Calculations on NaCrTi2O6 in C2/m, #12 with DFT (r2SCAN) yield a mean atomic volume of 13 Å^3/atom.
Calculations on CsNaMgI4 in I222, #23 with DFT (r2SCAN) yield a mean atomic volume of 48 Å^3/atom.
Calculations on (NH4)2S4 in C2, #5 with r2SCAN+rVV10 yield a mean atomic volume of 13 Å^3/atom.
Calculations on IrTe2Cl in Pca21, #29 with r2SCAN+rVV10 yield a mean atomic volume of 25 Å^3/atom.